Simulation summary

We ran rev-vdW-DF2//r²SCAN+rVV10 on the reaction O-Sn(NMe2)2(OH)* + H2O → O-Sn(NMe2)(OH)2* + HNMe2 (co-reactant's ligand exchange; following O-H* + Sn(NMe2)4 → O-Sn(NMe2)3* + HNMe2 and then O-Sn(NMe2)3* + H2O → O-Sn(NMe2)2(OH)* + HNMe2; the grafted Sn is bonded to one O of the surface) on α-cristobalite SiO2(101) with 4.9 single silanols per nm² (1.63 nm² cell) (remark: r2SCAN+rVV10 missed its lab check on barriers) and found that its activation energy from the adsorbed state is 0.37 eV, its ΔE‡ relative to separated reactants is -0.42 eV, its activation barrier for the reverse reaction, starting from the adsorbed products is 0.85 eV and its overall barrier for reaction and desorption, taken as the largest uphill energy difference from any earlier to any later state is 1.12 eV.
When a Pca2_1 Hf0.5Zr0.5O2 (001) slab in vacuum (6 cation layers) (polar axis c, Hf and Zr in alternate planes, 1×2 cell, with 2 × (OH⁻ added on the positive face and H⁺ added on the negative face), doped with 1 Ta for Hf and 1 N for O per 53 Å² cell, dopants in the outermost cation layer at the polarization's negative face) is calculated with LDA on r²SCAN+rVV10 geometries (remark: not checked against measurements; sensitive to the arrangement of H), the change in E_vac(positive polar face) − E_vac(negative polar face) due to doping is -1.02 eV.
When the point defect Ce_Zn in ordered Mg0.5Zn0.5O (Pmc2_1, #26) (ordered alloy) is calculated with r²SCAN with HSE06 band edges (remark: an unsure finite-size correction; not checked against measurements), the zero-phonon line for hole capture in charge state +1 is 2.09 eV, the relaxation energy for hole capture in charge state +1 is 0.81 eV, the average vibrational quantum for hole capture by a center of charge +1 is 66 meV, the lower limit of the Huang-Rhys parameter for hole capture at q = +1 is 12.3, the crossing-point barrier for nonradiative multiphonon hole capture by the center in charge state +1 is 0.51 eV and the emission linewidth at 300 K for hole capture by the +1 charge state is 0.59 eV.
We ran rev-vdW-DF2//r²SCAN+rVV10 on the reaction InMe3 → InMe2* + Me* (dissociative adsorption) on bare (-111) surface of monoclinic ZrO2 (periodic cell with a 1.33 nm² cross section) (remark: r2SCAN+rVV10 missed its lab check on barriers; the saddle may be that of another motion) and found that its activation energy from the adsorbed state is 0.29 eV, its ΔE‡ relative to separated reactants is -0.89 eV and its Ea (reverse) is 0.10 eV.
We ran transition-state theory on RPBE//r²SCAN+rVV10 on the reaction C2H2(g) → C2H2* (addition to dangling bonds; one C atom bonds to each site) at two top atoms that face each other across a trough (bare Si and bare Si) on otherwise H-saturated Si(110) (1.25 nm² slab cell) (remark: r2SCAN+rVV10 missed its lab check on barriers) and found that its log10 of the number of barrier crossings per second per free site from the gas at 1 Torr, 400 °C is 2.3, its log10 of the number of barrier crossings per second per free site from the gas at 1 Torr, 600 °C is 2.8, its log10 of the number of barrier crossings per second per free site from the gas at 1 Torr, 800 °C is 3.2 and its log10 of the number of barrier crossings per second per free site from the gas at 1 Torr, 1000 °C is 3.5.
When a near-interface Si dangling bond with Si-Ge, Si-O and Si-Si back bonds in the stack of SiO2 on Si0.5Ge0.5(001) biaxially strained to match Si (0.7 Å into the Si0.5Ge0.5 from interface 2, total charge 0, reaction: Si-H + H′2 → Si-H′ + HH′) is calculated with RPBE + transition-state theory with a kT/h prefactor (remark: one path at one site in one model; the products have a lower arrangement; the same calculation in HSE06 missed its lab check), the log10 kr (s⁻¹, ZPE-corrected, T = 125 °C) is -4.0 and the log10 kr (s⁻¹, ZPE-corrected, T = 400 °C) is 3.1.
When the band of the Ge-H stretch of GeH bonded to three Ge (one mode per cell) at the reacting site before the step S-H* + MoO2Cl2 → S-MoO2Cl* + HCl on (2×1)-reconstructed Ge(100) surface with each dimer capped by one SH and one H and all SH on the same side of the row (lateral cell size 1.3 nm²) is calculated with PBEsol (remark: not checked against measurements; rough, from few k-points), the in-plane IR intensity per cell (x + y) is 73 km/mol.
When KTaO3 with the perovskite structure ((110) film at -2% biaxial strain, space group Cmmm, pseudocubic axes a ≤ b) is calculated with r²SCAN+rVV10 (remark: not checked against measurements; functionals disagree on whether it's polar; the soft mode is very sensitive to the pseudopotentials), the polarization estimated from nominal ionic charges is 0.0 μC/cm2.
When the band of the Mo-Cl stretch of Cl bonded to Mo (mixed with the Al-Cl stretch of Cl bonded to Al and Mo; one mode per cell) at the reacting site after the step MoO2Cl2 → MoO2Cl* + Cl* on clean Al(111) (lateral cell size 1.1 nm²) is calculated with PBEsol (remark: the product may have lower forms), the avg. bond length (stretching bonds) is 2.305 Å.
We ran r²SCAN+rVV10 on a bilayer of H-MoSTe (S-Mo-Te from the bottom) on H-MoSTe (Te-Mo-S from the bottom) in AbA BcB stacking (stacking listed bottom to top, anions in uppercase) (remark: not checked against measurements) and found that its van der Waals gap (distance between facing atomic planes) is 2.994 Å, its electrostatic potential difference (vacuum above minus vacuum below) is -80.4 mV, its interlayer shear mode of rigid layers is 17.7 cm-1, its out-of-plane rigid-layer mode frequency is 31.0 cm-1, its K-point splitting of the top two valence bands is 80 meV and its V_top − V_bottom (mean electrostatic potential at each layer's atoms) is -79.0 mV.
When the point defect Cd_i in titanium aluminum nitride (Ti2AlN) (P6_3/mmc, #194) is calculated with PBEsol on r²SCAN geometries (remark: not checked against measurements; it pushes an atom of Al off its site), the heat of solution of Cd from bulk cadmium is 3.03 eV.
We ran r²SCAN+rVV10 on a 6-atom Ni cluster on bare GaN(10-10) (lowest form found, unreacted with the surface) (remark: this method missed its lab check; the flat form isn't level) and found that its dissociation energy into adsorbed 4-atom and 2-atom clusters is 1.24 eV.
When the surface reaction MoCl5_ad → MoCl4_ad + Cl_ad on Si-terminated Mo3Si(110) in the presence of 17.7 coadsorbed Mo per nm² (simulation cell of 1.35 nm² in the surface plane) is calculated with harmonic transition-state theory on optB88-vdW//rev-vdW-DF2 (remark: the same calculation in rev-vdW-DF2 missed its lab check on clean surfaces' barriers; may be too fast, as any rise to the separated fragments isn't counted; a reactant or product has no intact minimum; further bonds break past the saddle), the log10 of the reactive sticking probability at 300 °C is 0.0.
When the band of the O-H stretch of OH bonded to Ga (one mode per cell) at the reacting site after the step O-H* + SiMe3(NMe2) → O-SiMe3* + HNMe2 on a-InGaZnO4 with 6.9 surface OH sites per nm² (lateral cell size 1.2 nm²) is calculated with rev-vdW-DF2 (remark: one small patch, and a learned potential made the glass; the product may have lower forms), the avg. bond length (stretching bonds) is 0.974 Å.
When reacted trisilylamine (split into SiH3 (on Ge) and H6NSi2 (on Si)) on adsorbate-free (100) surface of Si0.5Ge0.5 with p(2×2)-ordered tilted dimers (areal coverage of 0.82 per square nanometer) is calculated with r²SCAN on r²SCAN+rVV10 geometries (remark: one random arrangement of the alloy; other products may be lower), the adsorption-induced vacuum level shift ΔE_vac (relative to the surface without adsorbate) is -0.20 eV.
We ran optB86b-vdW on monolayer ZrSe2 on a polar monolayer of α-In2Se3-type In2S3 (1×1 on 1×1 cells, the polar layer strained to fit, the polar layer's dipole away from ZrSe2, which lies on its sixfold side) (remark: not checked against measurements; rough, as the gap is nearly or fully closed) and found that its electrostatic potential jump across the slab, top minus bottom vacuum is -1.375 V.
We ran r2SCAN on an O dangling bond (backed by one Si) with added CH3 near the interface of SiO2 on Si0.75Ge0.25(001) strained to Si (5.4 Å into the amorphous SiO2 from interface 1) (remark: one site in one model; this method missed its lab check) and found that its C-H bond distance, charge state 0 is 1.090 Å, its harmonic-approximation C-H stretch wavenumber ν̃ at q = 0 is 3076 cm-1, its anharmonic C-H stretch vibration wavenumber, q = 0 is 2953 cm-1, its harmonic C–deuterium stretch wavenumber, q = 0 is 2258 cm-1 and its anharmonically corrected C-D stretch wavenumber for charge state 0 is 2192 cm-1.
When RhCl(PF3)2* dissociation to Rh(PF3)2* + Cl* on Al/Rh(111) with 11.4 Al atoms/nm² (simulation cell of 1.57 nm² in the surface plane) is calculated with RPBE//rev-vdW-DF2 (remark: the surface itself rearranges; counts from the reactant's rearranged layer; the top may be too high, as its layer is in a higher form than the reactant's; the search may have missed a lower arrangement of the layer; the clean surface's value is doubtful; the top lies below the separated reactants or products), the TS energy shift, covered minus clean surface, gas-referenced is -1.67 eV.
We ran r²SCAN on HSE06 geometries on S_N–H_i in c-boron nitride (charge +1, spin 1/2, about Cs symmetry, nucleus: B with 3 N at 1.52 to 1.54 Å and 1 S at 1.78 Å, 2.57 Å from the atom with the most spin) (remark: this charge is never the stable one; in a test radical the isotropic part was over 25% off the all-electron value) and found that its ¹¹B isotropic HFCC is 18.7 MHz and its b(¹¹B) (A∥ = a + 2b) is 2.03 MHz.
We ran HSE06 (partly with r²SCAN force constants) + T-matrix and Boltzmann transport on As on O's site in rutile SnO2 (P42/mnm) (charge +3, As relaxed off the site, like an interstitial beside a vacancy, no free-carrier scattering, 1e20 defects/cm³, averaged over directions) (remark: the same calculation in r2SCAN missed its lab check on dopants that give free carriers; the defect's scattering is probably a little low) and found that its lattice thermal conductivity reduction at 300 K is 54 % and its 300 K thermal resistivity rise due to defects is 24 m K/kW.
We ran DD-PBE0 on r²SCAN geometries on an extra Ni atom in amorphous ZrSiO4 (charge 0, mean over cells' lowest sites) (remark: not checked against measurements; a learned potential made the glass) and found that its E_sol vs. isolated Ni atom is -1.65 eV.
We ran rev-vdW-DF2 on the CH3NC(CH3)O/Co(0001) adsorption system (remark: this method missed its lab check) and found that its E_form using CH4, NH3, H2O and H2 gases as references is 2.19 eV.
We ran RPBE on rescaled r²SCAN geometries on a free-standing 0.87 nm diameter [111] nanowire of OsSi (Pm-3m) (24 atoms per repeat, as Os12Si12) (remark: not checked against measurements) and found that its per-atom excess energy E_exc vs. bulk (0 K) is 0.748 eV atom⁻¹ and its effective surface energy γ_eff at 0 K (excess energy per nominal area) is 2.02 J m⁻².
When the reaction Nb(CH3O)5(g) + 2 SiH2I2(g) → NbSi2(s) + 5 HCHO(g) + 5/2 H2(g) + 4 HI(g) is calculated with ωB97M-V with measured sublimation enthalpies and rev-vdW-DF2's formation energy of the solid (remark: this method missed its lab check), the ΔH_298K for the reaction is 8.10 eV.